{"compound": "Ti3Te2S2Cl4", "space_group": "P2/m", "method": "HSEsol", "theoretical least direct gap [eV]": 0.31, "density [g/cm³]": 3.66, "energy above competing phases [meV/atom]": 98}
{"compound": "Rb2KVCl5", "space_group": "P4/mmm", "method": "HSE06", "theoretical least direct gap [eV]": 4.03}